{"compound": "Pb3SnTi2O9", "space_group": "Pm", "method": "r²SCAN", "cell volume per atom [Å³/atom]": 13.1}
{"compound": "double perovskite strontium aluminum niobate", "system": "+1.2% [111] uniaxial strain", "method": "r²SCAN", "cell volume per atom [Å³/atom]": 11.9}